Crystal	Symmetry	Functional	Remark	Formation energy [eV atom⁻¹]	lab value
rhombohedral Mg3Y4Sn	R-3m, no. 166	PBEsol	-	-0.31	-
orthorhombic copper germanium telluride	Imm2, no. 44	PET-OMat-S (machine-learned potential)	-	-0.10	Cu2GeTe3 (phase not stated): formation enthalpy = -92 kJ/mol, or -0.159 eV/atom (298 K, EMF)
tetragonal RuNi3Al4	P4/mmm, no. 123	PBEsol	-	-0.69	-
monoclinic Zr2CoPdSi2	C2/m, no. 12	r²SCAN	-	-0.83	-
monoclinic Ta2CrTe6	C2/m, no. 12	PBEsol	doubtful: it includes the strain energy of another functional's geometry	-0.33	-
monoclinic RbInP	C2/m, no. 12	PET-MAD-S 1.6 (machine-learned potential)	-	-0.53	-
orthorhombic NiPd3Au3Al	C222, no. 21	SevenNet-0 (machine-learned potential)	doubtful: it relaxed to a cell whose proportions differ from the given one's by over 8%	-0.32	-
trigonal RbLiGeF6	P312, no. 149	mBEEF	doubtful: it includes the strain energy of another functional's geometry	-2.97	-